Calculated properties

r2SCAN+rVV10 on rev-vdW-DF2 geometries predicts that an ordered monolayer of the thiol C10H5F17S (R-SH → RS* + ½ H2, R = 1H,1H,2H,2H-perfluorodecyl) on unmodified aluminum (111) (3.63 molecules per nm², 1 per cell) (remark: not checked against measurements) has a work function of the bare surface of 4.17 eV.